First-principles data

r2SCAN+rVV10 run on K11Bi5O11 (Cm) finished: formation enthalpy = -1.4 eV atom⁻¹